Simulation summary

[r²SCAN+rVV10] bare Cu(111), reaction [C2H3O2]* + Hf(NEtMe)4 → NEtMe* + [C2H3O2]Hf(NEtMe)3* (Hf(NEtMe)4 = tetrakis(ethylmethylamido)hafnium) at a full inhibitor layer of acetic acid (bound by AcOH → C2H3O2* + ½ H2; 6.7 per nm²), less one molecule per cell,, 1.48 nm² cell (remark: an unconfirmed saddle): reacting Hf-O distance at the transition state = 2.18 Å, reacting Hf-N distance at the transition state = 2.31 Å, reacting N-Cu distance at the transition state = 2.34 Å
[r²SCAN+rVV10] amorphous SiO2 with 4.1 OH per nm², reaction [CH3O3S]* + Hf(NMe2)4 → NMe2* + [CH3O3S]Hf(NMe2)3 (Hf(NMe2)4 = tetrakis(dimethylamido)hafnium) at a full inhibitor layer of methanesulfonic acid (bound by MeSO3H + OH* → CH3SO3* + H2O; 3.4 per nm²), 1.45 nm² cell (remark: an unconfirmed saddle; one patch of a glass that a learned potential made; the slab has a lower form): reacting Hf-O distance at the transition state = 3.26 Å, reacting N-Si distance at the transition state = 2.79 Å, reacting Hf-N distance at the transition state = 2.20 Å, reacting O-Si distance at the transition state = 1.70 Å
[r²SCAN+rVV10] bare W(110), reaction [CH3O3S]* + HfCl4 → Cl* + [CH3O3S]HfCl3* at a full inhibitor layer of methanesulfonic acid (bound by MeSO3H → CH3SO3* + ½ H2; 6.1 per nm²), 1.48 nm² cell: reacting Hf-O distance at the transition state = 1.98 Å, reacting Hf-Cl distance at the transition state = 3.17 Å, reacting Cl-W distance at the transition state = 3.73 Å
[r²SCAN+rVV10] a-Si3N4 with an areal density of 4.3 per nm² for NH2 and 4.3 per nm² for NH, reaction [C2F3O2]* + Hf(NMe2)4 → NMe2* + [C2F3O2]Hf(NMe2)3 (Hf(NMe2)4 = tetrakis(dimethylamido)hafnium) at a full inhibitor layer of CF3COOH (bound by CF3COOH + NH2* → C2O2F3* + NH3; 3.4 per nm²), supercell area of 1.16 nm² (remark: an unconfirmed saddle; one patch of a glass that a learned potential made; the slab has a lower form): reacting Hf-O distance at the transition state = 3.54 Å, reacting N-Si distance at the transition state = 2.62 Å, reacting Hf-N distance at the transition state = 2.25 Å, reacting O-Si distance at the transition state = 1.79 Å
[r²SCAN+rVV10] amorphous HfO2 with 6.7 OH per nm², reaction [C2H3O2]* + HfCl4 → Cl* + [C2H3O2]HfCl3* at a full inhibitor layer of acetic acid (bound by AcOH + OH* → C2H3O2* + H2O; 6.7 per nm²), less one molecule per cell,, 1.19 nm² cell (remark: an unconfirmed saddle; one patch of a glass that a learned potential made): reacting Hf-O distance at the transition state (shorter of two) = 2.29 Å, reacting Hf-O distance at the transition state (longer of two) = 2.98 Å, reacting Cl-Hf distance at the transition state (shorter of two) = 2.42 Å, reacting Cl-Hf distance at the transition state (longer of two) = 2.84 Å
[r²SCAN+rVV10] bare Ru(0001), reaction [CH3O3S]* + Hf(NMe2)4 → NMe2* + [CH3O3S]Hf(NMe2)3* (Hf(NMe2)4 = tetrakis(dimethylamido)hafnium) at a full inhibitor layer of methanesulfonic acid (bound by MeSO3H → CH3SO3* + ½ H2; 5.7 per nm²), less one molecule per cell,, 1.57 nm² cell: reacting Hf-O distance at the transition state = 2.29 Å, reacting Hf-N distance at the transition state = 2.83 Å, reacting N-Ru distance at the transition state = 2.61 Å